Calculations on wurtzite-structure GaN with 25% of its cation sites occupied by Nd (stress-free, one quasi-random Ga36Nd12N48 cell) with r2SCAN (remark: not checked against measurements) yield an ε$_{11}$^S (static, ⊥ c) of 12.69 and an ε$_{zz}$ (static, z ∥ c) at constant strain of 14.95.

With PBEsol, we obtain for wz-AlN:Mg,V with 8.33% Mg and 4.17% V as percentages of all cation sites (stress-free, one quasi-random Al42Mg4V2N48 cell) an ε$_{11}$^S (static, ⊥ c) of 9.04 and an ε$_{zz}$ (static, z ∥ c) at constant strain of 10.89.

With LDA, we obtain for wurtzite GaN with Ca on 8.33% of the cation sites and Si on 8.33% of the cation sites (stress-free, one quasi-random Ga40Ca4Si4N48 cell) (remark: not checked against measurements) an ε$_{11}$^S (static, ⊥ c) of 10.28 and an ε$_{zz}$ (static, z ∥ c) at constant strain of 11.25.

Calculations on wurtzite GaN with Sc on 8.33% of the cation sites ((0001) film at 0% biaxial strain, one quasi-random Ga44Sc4N48 cell) with PBEsol (remark: not checked against measurements) yield an ε$_{11}$^S (static, ⊥ c) of 10.41 and an ε$_{zz}$ (static, z ∥ c) at constant strain of 11.75.

With LDA, we obtain for wurtzite-structure Al$_{0.75}$Sc$_{0.25}$N with 8.33% of its cation sites occupied by La ((0001) film at 0% biaxial strain, one quasi-random Al32Sc12La4N48 cell) (remark: not checked against measurements) an ε$_{11}$^S (static, ⊥ c) of 11.30 and an ε$_{zz}$ (static, z ∥ c) at constant strain of 15.56.

Calculations on wurtzite-structure AlN with 8.33% of its cation sites occupied by Er (stress-free, one quasi-random Al44Er4N48 cell) with r2SCAN yield an ε$_{11}$^S (static, ⊥ c) of 8.34 and an ε$_{zz}$ (static, z ∥ c) at constant strain of 10.12.

Calculations on wurtzite-structure GaN with 8.33% of its cation sites occupied by Dy (stress-free, one quasi-random Ga44Dy4N48 cell) with r2SCAN+rVV10 (remark: not checked against measurements) yield an ε$_{11}$^S (static, ⊥ c) of 10.08 and an ε$_{zz}$ (static, z ∥ c) at constant strain of 11.48.

With r2SCAN+rVV10, we obtain for wurtzite Al0.67Sc0.33N with Lu on 12.5% of the cation sites (stress-free, one quasi-random Al26Sc16Lu6N48 cell) an ε$_{11}$^S (static, ⊥ c) of 9.98 and an ε$_{zz}$ (static, z ∥ c) at constant strain of 14.87.

Calculations on wurtzite-structure AlN with 8.33% of its cation sites occupied by Y ((0001) film at 0% biaxial strain, one quasi-random Al44Y4N48 cell) with PBEsol (remark: not checked against measurements) yield an ε$_{11}$^S (static, ⊥ c) of 8.97 and an ε$_{zz}$ (static, z ∥ c) at constant strain of 10.96.

Calculations on wz-AlN:Mg,Si with 12.5% Mg and 12.5% Si as percentages of all cation sites (stress-free, one quasi-random Al36Mg6Si6N48 cell) with PBEsol yield an ε$_{11}$^S (static, ⊥ c) of 8.60 and an ε$_{zz}$ (static, z ∥ c) at constant strain of 10.06.

Calculations on wurtzite-structure AlN with 8.33% of its cation sites occupied by In ((0001) film at +3% biaxial strain, one quasi-random Al44In4N48 cell) with PBEsol (remark: not checked against measurements) yield an ε$_{11}$^S (static, ⊥ c) of 9.23 and an ε$_{zz}$ (static, z ∥ c) at constant strain of 10.90.

With PBEsol, we obtain for wurtzite-structure GaN with 8.33% of its cation sites occupied by In ((0001) film at +1% biaxial strain, one quasi-random Ga44In4N48 cell) (remark: not checked against measurements) an ε$_{11}$^S (static, ⊥ c) of 10.78 and an ε$_{zz}$ (static, z ∥ c) at constant strain of 11.73.

With r2SCAN+rVV10, we obtain for wurtzite-structure ZnO with 25% of its cation sites occupied by Be ((0001) film at -3% biaxial strain, one quasi-random Zn36Be12O48 cell) (remark: not checked against measurements) an ε$_{11}$^S (static, ⊥ c) of 7.93 and an ε$_{zz}$ (static, z ∥ c) at constant strain of 9.62.

Calculations on wurtzite-structure BeO with 8.33% of its cation sites occupied by Zn (stress-free, one quasi-random Be44Zn4O48 cell) with r2SCAN+rVV10 (remark: not checked against measurements) yield an ε$_{11}$^S (static, ⊥ c) of 7.05, an ε$_{zz}$ (static, z ∥ c) at constant strain of 7.86, an ion-clamped dielectric constant perpendicular to c of 3.05 and a high-frequency dielectric constant parallel to the c axis of 3.10.

With LDA, we obtain for wurtzite GaN with Y on 33.3% of the cation sites ((0001) film at +2% biaxial strain, one quasi-random Ga32Y16N48 cell) (remark: not checked against measurements) an ε$_{11}$^S (static, ⊥ c) of 12.39 and an ε$_{zz}$ (static, z ∥ c) at constant strain of 16.87.

With r2SCAN, we obtain for wz-AlN:Mg,Si with 8.33% Mg and 8.33% Si as percentages of all cation sites ((0001) film at -2% biaxial strain, one quasi-random Al40Mg4Si4N48 cell) (remark: not checked against measurements) an ε$_{11}$^S (static, ⊥ c) of 7.64 and an ε$_{zz}$ (static, z ∥ c) at constant strain of 9.02.

Calculations on wurtzite-structure AlN with 25% of its cation sites occupied by Dy (stress-free, one quasi-random Al36Dy12N48 cell) with r2SCAN yield an ε$_{11}$^S (static, ⊥ c) of 9.79 and an ε$_{zz}$ (static, z ∥ c) at constant strain of 12.28.

Calculations on wurtzite-structure AlN with 33.3% of its cation sites occupied by Sc ((0001) film at -1% biaxial strain, one quasi-random Al32Sc16N48 cell) with r2SCAN (remark: not checked against measurements) yield an ε$_{11}$^S (static, ⊥ c) of 9.34 and an ε$_{zz}$ (static, z ∥ c) at constant strain of 12.20.

Calculations on wurtzite Al$_{0.67}$Sc$_{0.33}$N:Ge with 12.5% cation-site substitution and 4.17% of cation sites vacant for charge compensation (stress-free, one quasi-random Al24Sc16Ge6N48 cell) with LDA yield an ε$_{11}$^S (static, ⊥ c) of 10.34 and an ε$_{zz}$ (static, z ∥ c) at constant strain of 13.91.

Calculations on wz-GaN:Sr,Ti with 4.17% Sr and 4.17% Ti as percentages of all cation sites (stress-free, one quasi-random Ga44Sr2Ti2N48 cell) with r2SCAN (remark: not checked against measurements) yield an ε$_{11}$^S (static, ⊥ c) of 10.30 and an ε$_{zz}$ (static, z ∥ c) at constant strain of 11.59.

With r2SCAN, we obtain for wurtzite-structure GaN with 4.17% of its cation sites occupied by Nd (stress-free, one quasi-random Ga46Nd2N48 cell) (remark: not checked against measurements) an ε$_{11}$^S (static, ⊥ c) of 10.13 and an ε$_{zz}$ (static, z ∥ c) at constant strain of 11.25.

With r2SCAN+rVV10, we obtain for wurtzite AlN with Sc on 16.7% of the cation sites, with the dopants filling adjacent basal planes in turn (stress-free, Al40Sc8N48 cell) an ε$_{11}$^S (static, ⊥ c) of 8.78 and an ε$_{zz}$ (static, z ∥ c) at constant strain of 10.03.

Calculations on wurtzite GaN with Zn on 18.8% of the cation sites and compensating vacancies on 6.25% of the N sites (stress-free, one quasi-random Ga39Zn9N45 cell) with LDA (remark: not checked against measurements; the gap is narrow, which makes responses unsure) yield an ε$_{11}$^S (static, ⊥ c) of 10.07 and an ε$_{zz}$ (static, z ∥ c) at constant strain of 11.23.

With PBEsol, we obtain for wurtzite Al$_{0.75}$Sc$_{0.25}$N:Hf with 6.25% cation-site substitution and 2.08% of cation sites vacant for charge compensation ((0001) film at -1% biaxial strain, one quasi-random Al32Sc12Hf3N48 cell) (remark: not checked against measurements) an ε$_{11}$^S (static, ⊥ c) of 9.92 and an ε$_{zz}$ (static, z ∥ c) at constant strain of 15.40.